Simulation summary

HSE06 (partly with r2SCAN force constants) + T-matrix and Boltzmann transport predicts that Br on C's site in 4H-SiC [P63mc] (4H polytype, hexagonal (h) C site, charge +3, no free-carrier scattering, 1e20 defects/cm³, averaged over directions) (remark: the same calculation in r2SCAN missed its lab check on dopants that give free carriers; from a small supercell, whose images affect the defect strongly) has a lattice thermal conductivity κ_L at 300 K in the mass-only approximation for defect scattering of 201 W m-1 K-1.